First-principles data

crystal & symmetry & method & average volume per atom [Å^3/atom] \\
\hline
CdCu$_2$S$_2$Se$_2$Si & C2 & HSE06 & 21.0 \\